DFT results

AMSET without the carriers' screening of phonons (r2SCAN's bands fitted to HSE06's, with spin-orbit coupling) predicts that Te5Se (P2/c) (temperature: 300, bands: hse06, carriers: holes, doping: 19) has a mobility of holes at 300 K by AMSET of 39 cm²/(V s), a mobility of holes at 300 K by AMSET along the second-best axis of 32 cm²/(V s), a share of polar phonons in the pure crystal's scattering of holes at 300 K of 70 %, a rate at which polar phonons scatter holes in the pure crystal at 300 K of 42.5 per ps, a mobility with 10¹⁹ holes per cm³ at 300 K by AMSET of 29 cm²/(V s) and a conductivity with 10¹⁹ holes per cm³ at 300 K by AMSET of 46 S/cm.